When bismuth titanium oxide (Bi4Ti3O12) (Aea2, #41) is calculated with r²SCAN, the K/μ is 1.97, the longitudinal wave speed cL is 4.06 km/s, the shear-wave speed cs is 2.24 km/s, the average speed of sound is 2.49 km/s, the Debye temperature is 315 K and the minimal lattice thermal conductivity (k_min) is 0.85 W/m-K.
When Sc3Nb2WC6 (C2/m) is calculated with r²SCAN (remark: metallic, and in good metals electrons carry most of the heat), the K/μ is 1.31, the longitudinal wave speed cL is 8.49 km/s, the shear-wave speed cs is 5.22 km/s, the average speed of sound is 5.76 km/s, the Debye temperature is 759 K and the minimal lattice thermal conductivity (k_min) is 2.1 W/m-K.
We ran r²SCAN on C6CoErN6 (P6_3/mmc, #194) and found that its K/μ is 3.52, its longitudinal wave speed cL is 6.22 km/s, its shear-wave speed cs is 2.82 km/s, its average speed of sound is 3.18 km/s, its Debye temperature is 339 K and its minimal lattice thermal conductivity (k_min) is 0.85 W/m-K.
We ran r²SCAN on Fe2IrGa (P4/mmm) (remark: metallic, and in good metals electrons carry most of the heat) and found that its K/μ is 2.58, its longitudinal wave speed cL is 5.13 km/s, its shear-wave speed cs is 2.59 km/s, its average speed of sound is 2.91 km/s, its Debye temperature is 367 K and its minimal lattice thermal conductivity (k_min) is 1.0 W/m-K.
We ran r2SCAN+rVV10 on Ba2FeSbSe5 (Pnma, #62) and found that its K/μ is 1.78, its longitudinal wave speed cL is 3.19 km/s, its shear-wave speed cs is 1.81 km/s, its average speed of sound is 2.01 km/s, its Debye temperature is 194 K and its minimal lattice thermal conductivity (k_min) is 0.40 W/m-K.
When holmium nickel antimonide (HoNiSb) (F-43m, #216) is calculated with r²SCAN, the K/μ is 1.57, the longitudinal wave speed cL is 4.52 km/s, the shear-wave speed cs is 2.65 km/s, the average speed of sound is 2.94 km/s, the Debye temperature is 319 K and the minimal lattice thermal conductivity (k_min) is 0.72 W/m-K.
When Gd2Ge2O7 (P1, #1) is calculated with r²SCAN, the K/μ is 2.54, the longitudinal wave speed cL is 5.27 km/s, the shear-wave speed cs is 2.68 km/s, the average speed of sound is 3.00 km/s, the Debye temperature is 380 K and the minimal lattice thermal conductivity (k_min) is 1.1 W/m-K.
When AsBiMn2O6 (Pnma, #62) is calculated with r2SCAN+U, the K/μ is 2.64, the longitudinal wave speed cL is 4.81 km/s, the shear-wave speed cs is 2.41 km/s, the average speed of sound is 2.71 km/s, the Debye temperature is 335 K and the minimal lattice thermal conductivity (k_min) is 0.92 W/m-K.